First-principles data

Within GGA-PBEsol, the (110) surface of GeTe2 [I-42d] (12.4 Å film) is found to have a ⟨dNN⟩ of 2.608 Å, a geometric slab thickness excluding atomic radii of 10.49 Å and a closest atom–atom distance of 2.577 Å.
Within r2SCAN+SOC, the (010) Au6Ag2In surface [No. 12] (8.3-Å-thick slab) (remark: doubtful: it includes the strain energy of another functional's geometry) is found to have an E_surf of 1.00 J/m².
Within GGA-PBEsol, C11b Cr2Al [No. 139] is found to have an electronic density of states near the Fermi level (within about 0.4 eV) of 0.781 states/eV per atom.
Within PET-MAD-S 1.6 (machine-learned potential), SnAg2InBi [No. 156] is found to have a volume of 25.4 Å3/atom.
A neutral vacancy on the tellurium sublattice (V_Te) (site 1 of 4) in Ga8Te4Se3S [No. 1] (32-atom supercell, elemental reference states) was studied in PET-OMAD-S (machine-learned potential) (remark: doubtful: it includes the strain energy of another functional's geometry), where its E_form equals 2.31 eV.
Within r2SCAN+D3(BJ), a sheet of HfSe5 [Cmcm] (2 layers) is found to have a vacuum work function of 5.11 eV.
Within GGA-PBEsol, the (001) Hf2Co3Si4 surface [No. 14] (9.6-Å-thick slab) is found to have a vacuum work function of 4.54 eV.
Within r²SCAN, the (010) surface of ZnVO3 [Cmcm] (20.3 Å film) is found to have a maximum spin magnetic moment on a single atom of 0.802 μB.
La4Cu4AsP3 [Imm2] was studied in PET-OMat-S (machine-learned potential), where its Voigt–Reuss–Hill shear modulus equals 62.97 GPa, its Hill-averaged Young's modulus equals 153.7 GPa, its max. Γ phonon freq. (computed cell) equals 330.6 cm^-1, its excess enthalpy over a mechanical mixture of P63/mmc LaCuP and P63/mmc LaCuAs equals 2.596 meV/atom, its Poisson's ratio from the Hill-averaged bulk and shear moduli equals 0.221 and its aggregate compressional wave velocity VP equals 5.152 km/s.
Within PBEsol+D3(BJ), a (010) slab of lithium azide (LiN3) [No. 12] (9.9-Å-thick slab) (remark: doubtful: it includes the strain energy of another functional's geometry) is found to have an E_surf of 0.45 J/m².
Within r²SCAN, a neutral vacancy on the aluminum sublattice (V_Al) (site 2 of 2) in Al4TiGeO10 [No. 38] (48-atom supercell, elemental reference states) is found to have an E_form of 13.09 eV.
Within optB86b-vdW, SrZn2Al6 [No. 123] (remark: doubtful) is found to have an electronic density of states near the Fermi level (within about 0.4 eV) of 0.414 states/eV per atom.
A neutral vacancy on the rhodium sublattice (V_Rh) (4-fold site) in CaRh2Ge2 [No. 129] (calculated in a cell of 30 atoms) was studied in r²SCAN, where its electronic density of states near the Fermi level (within about 0.4 eV) equals 0.447 states/eV per atom.
Within r²SCAN, the (11-20) Pb4SnS4Te surface [No. 160] (8.5-Å-thick slab) (remark: doubtful: the cells may differ in a second way, such as a distortion that only some of them made, so their differences needn't come from the stated change) is found to have an E_surf of 0.23 J/m².
the (11-20) SrMgPd2 surface [No. 166] (6.8-Å-thick slab) was studied in HSE03 (remark: doubtful: it includes the strain energy of another functional's geometry), where its E_surf equals 0.85 J/m².
Within GGA-PBEsol, the (001) Cr2AgS4 surface [No. 12] (15.8-Å-thick slab) is found to have a ⟨dNN⟩ of 2.270 Å, a geometric slab thickness excluding atomic radii of 15.56 Å and a closest atom–atom distance of 2.073 Å.
the (110) RuFeRhGa surface [No. 216] (8.4-Å-thick slab) was studied in PBEsol+DMFT, where its maximum dynamically screened moment of a d shell in the paramagnetic state equals 2.800 μB and its maximum short-time (τ = 0) d-shell moment equals 2.970 μB.
WMo2VSe8 [No. 156] was studied in HSE, where its electronic density of states near the Fermi level (within about 0.4 eV) equals 0.042 states/eV per atom, its electron spin polarization in an energy window around EF equals 24.19 % and its maximum spin magnetic moment on a single atom equals 1.247 μB.
SrAu2SiSe4 [No. 23] was studied in GW (G0W0 from PBEsol), where its calculated bandgap energy equals 1.77 eV.
La2Cr4SiGe3C2 [No. 107] was studied in MACE-MPA-0 (machine-learned potential), where its enthalpy of formation equals -0.39 eV per atom.
the (11-20) Ti4InGeN2 surface [No. 187] (7.6-Å-thick slab) was studied in GGA-PBEsol, where its vacuum work function equals 3.57 eV.
Fe substituting for Cd in CdP2 [Pna21] (12.5% Fe) was studied in DD-r2SCANH, where its calculated largest eigenvalue gap in the neighborhood of the Fermi level equals 1.661 eV, its calculated gap between the highest occupied and lowest unoccupied levels equals 1.661 eV, its total magnetic moment per cell equals 4 μB and its maximum spin magnetic moment on a single atom equals 3.501 μB. In experiments on undoped CdP2 (phase not stated), the band gap is 1.93 eV (approximate).
Within PBEsol+DMFT, the (110) CrMn2Ni surface [No. 225] (8.0-Å-thick slab) is found to have a maximum dynamically screened moment of a d shell in the paramagnetic state of 3.477 μB and a maximum short-time (τ = 0) d-shell moment of 3.650 μB.
the (110) cubic dimagnesium germanide surface (11.2-Å-thick slab) was studied in rSCAN (remark: doubtful: it includes the strain energy of another functional's geometry), where its E_surf equals 0.87 J/m².
A (110) surface slab of MgGeO3 (magnesium metagermanate) (approx. thickness 8 Å, Se instead of the outermost O) was studied in r²SCAN, where its electron affinity (EA) equals 5.00 eV.
A (010) film of Li2PbO3 (about 14 Å thick, with Cr for the outermost Pb) was studied in HISS+SOC (remark: doubtful: this k-mesh is coarse for a metal), where its electron affinity (EA) equals 4.68 eV.
Zr4Rh4Sb3As [No. 215] was studied in r²SCAN, where its bulk modulus equals 151 GPa.
Within r²SCAN, Ba2Pt4InSn [No. 164] is found to have a calculated bandgap energy of 0.00 eV.
NbFe2Pd [P4/mmm] was studied in r²SCAN, where its electronic density of states near the Fermi level (within about 0.4 eV) equals 0.590 states/eV per atom, its electron spin polarization in an energy window around EF equals -70.81 % and its maximum spin magnetic moment on a single atom equals 2.259 μB.
Ru substituting for Fe (next to 8 Al) in Fe4GaAl3 [Pmmm] (1 in 16) was studied in r²SCAN (remark: doubtful: it includes the strain energy of another functional's geometry), where its substitutional energy equals -1.04 eV.
Within WC, Te substituting for S (next to 1 Mo and 2 Nb) in a sheet of NbMoS2Se2 (1 in 12) is found to have an electronic density of states near the Fermi level (within about 0.4 eV) of 0.522 states/eV per atom.
A mercury atom occupying a gold lattice site (Hg_Au) (site 1 of 4) in Mg2Au9Zn [No. 123] (1 of 18 replaced) was studied in r²SCAN, where its lattice parameter along the a axis equals 4.083 Å, its unit cell dimension c equals 12.41 Å, its mean dopant-site bond length (CN = 12) equals 2.906 Å and its volume change per atom equals 0.935 %.